bare (-111) surface of monoclinic HfO2, reaction NH3 → NH2* + H* (dissociative adsorption), 1.31 nm² cell
functional: HSE06-D3(BJ)//r2SCAN+rVV10
remark: r2SCAN+rVV10 missed its lab check on barriers
activation barrier (from the adsorbed state): 0.67 eV
transition-state energy (relative to the separated reactants): -0.73 eV
reverse barrier: 0.04 eV